{"compound": "PtLuAs", "space_group": "P63/mmc, #194", "system": "r²SCAN geometry", "method": "r2SCAN + Boltzmann transport with a constant mean free path", "remark": "not checked against measurements", "transverse orbital magnetoresistance Δρ/ρ (averaged over three axes, with field times mean free path at 100 T nm) [%]": 0.55, "transverse orbital magnetoresistance Δρ/ρ (averaged over three axes, with field times mean free path at 1000 T nm) [%]": 20, "longitudinal orbital magnetoresistance Δρ/ρ (averaged over three axes, with field times mean free path at 100 T nm) [%]": 0.18, "longitudinal orbital magnetoresistance Δρ/ρ (averaged over three axes, with field times mean free path at 1000 T nm) [%]": 4.9}
{"compound": "low quartz (SiO2)", "system": "defect pair of a hydrogen interstitial and silicon-site arsenic, spin state with total moment 1 μB for defect charge +1 and 0 μB for defect charge 0, metastable form of the defect at charge 0", "method": "r2SCAN meta-GGA", "remark": "one charge is never the lowest (negative U); this method missed its lab check", "transition level above valence band (+1/0) [eV]": 1.35, "transition level below conduction band (+1/0) [eV]": 5.26}